Simulation summary

Compound	Space group	System	Method	Result
MgNiGe2O6	R3	element: O	harmonic phonons in HSE06 (as a correction to r2SCAN's, with PBEsol+U's Born charges)	lowest zone-center optical phonon frequency (HSE06, imaginary shown as negative) 193 cm^-1; maximum HSE06 phonon frequency at Γ (no NAC) 722 cm^-1; lowest phonon frequency at cell-doubling wavevectors (HSE06, negative if imaginary) 117 cm^-1; largest imaginary phonon frequency (HSE06, given as negative, 0 if none) 0 cm^-1; maximum phonon frequency (HSE06) 749 cm^-1; average vibrational frequency calculated with the HSE06 hybrid functional 419 cm^-1
HfTa3C4	Pm-3m	-	r2SCAN, from the optical spectrum	Drude plasma frequency 7.43 eV